Computed values

Formula, Case, Functional, Remark, Result
amorphous InGaZnO4 with a low mass density of 5.53 g cm⁻³, "O atom (bonded to 2 In and 1 Ga at 1.85 to 2.11 Å), pristine, quenched model 7", r²SCAN with semicore states, such values missed their lab check; a learned potential made the glass, quadrupole coupling C_Q of ¹⁷O 3.86 MHz
amorphous SiO2 surface with an OH density of 4.1 nm⁻², "reaction O-H* + Hf(NMe2)4 → O-Hf(NMe2)3* + HNMe2 (Hf(NMe2)4 = tetrakis(dimethylamido)hafnium) at a full inhibitor layer of butylphosphonic acid (bound by BuPO3H2 + OH* → PC4H10O3* + H2O; 3.4 per nm²), 1.45 nm² supercell, gas pressure 10 Pa", transition-state theory on HSE06-D3(BJ)//r²SCAN+rVV10, "not checked against measurements; from a constrained structure, not a true saddle; one patch of a glass that a learned potential made; the slab has a lower form; with estimated vibrations", log10 of the rate constant of the reaction from the adsorbed state in s⁻¹ (250 °C) -37.6